Calculated properties

SnPtS2Se2 (C2/m), sheet, 1 layer; PET-MAD-S 1.6+D3(BJ) (machine-learned potential); cleavage energy 0.33 J/m2
Ag1 B1 P2 S6 (C2), nanosheet, 3 layers; r2SCAN+rVV10; cleavage energy 0.25 J/m2
4H-cadmium iodide (P6₃mc), nanosheet, 2 layers; LDA; cleavage energy 0.12 J/m2
Bi1 Sb1 Se3 (R3m), nanosheet, 3 layers; MACE-MPA-0+D3(BJ) (machine-learned potential); cleavage energy 0.36 J/m2